First-principles data

- cubic TiSrO$_3$, titanium-site zinc: r2SCAN nearest-neighbor Zn-O distance (charge state -1) 1.96 Å, Zn dopant offset from the lattice site at q = -1 0.00 Å, nearest-neighbor Zn-O distance (charge state -2) 2.04 Å, Zn dopant offset from the lattice site at q = -2 0.01 Å
- m-ZrO$_2$, zirconium-site zinc: r2SCAN (remark: this charge state isn't settled) nearest-neighbor Zn-O distance (charge state +2) 2.00 Å, Zn dopant offset from the lattice site at q = +2 0.48 Å, nearest-neighbor Zn-O distance (charge state +1) 2.01 Å, Zn dopant offset from the lattice site at q = +1 0.52 Å
- ceria (CeO2) (space group Fm-3m), Zn on Ce's site: HSE06 nearest-neighbor Zn-O distance (charge state +4) 1.94 Å, Zn dopant offset from the lattice site at q = +4 0.79 Å, nearest-neighbor Zn-O distance (charge state +3) 1.98 Å, Zn dopant offset from the lattice site at q = +3 0.69 Å, nearest-neighbor Zn-O distance (charge state +2) 1.99 Å, Zn dopant offset from the lattice site at q = +2 0.54 Å
- ferroelectric NbLiO$_3$, niobium-site zinc: HSE06 nearest-neighbor Zn-O distance (charge state +3) 1.84 Å, Zn dopant offset from the lattice site at q = +3 1.55 Å, nearest-neighbor Zn-O distance (charge state +2) 1.85 Å, Zn dopant offset from the lattice site at q = +2 1.09 Å, nearest-neighbor Zn-O distance (charge state +1) 1.90 Å, Zn dopant offset from the lattice site at q = +1 0.69 Å
- bixbyite Y$_2$O$_3$, zinc interstitial: HSE06 nearest-neighbor Zn-O distance (charge state +2) 1.91 Å, nearest-neighbor Zn-O distance (charge state 0) 2.14 Å, nearest-neighbor Zn-O distance (charge state -1) 1.98 Å
- ordered PbZr$_{0.5}$Ti$_{0.5}$O$_3$ (space group R3m, no. 160), zinc interstitial: r2SCAN nearest-neighbor Zn-O distance (charge state +2) 2.01 Å, nearest-neighbor Zn-O distance (charge state +1) 2.01 Å, nearest-neighbor Zn-O distance (charge state 0) 2.06 Å
- LiNbO3-type TaLiO$_3$, tantalum-site zinc: DD-RSH-CAM (remark: this charge state isn't settled) nearest-neighbor Zn-O distance (charge state +3) 1.86 Å, Zn dopant offset from the lattice site at q = +3 1.80 Å, nearest-neighbor Zn-O distance (charge state +2) 1.84 Å, Zn dopant offset from the lattice site at q = +2 1.04 Å, nearest-neighbor Zn-O distance (charge state 0) 1.90 Å, Zn dopant offset from the lattice site at q = 0 0.57 Å
- bromellite (BeO), zinc interstitial: DD-RSH-CAM (remark: the guest may have taken a host atom's site) nearest-neighbor Zn-O distance (charge state +1) 1.86 Å, nearest-neighbor Zn-O distance (charge state 0) 1.89 Å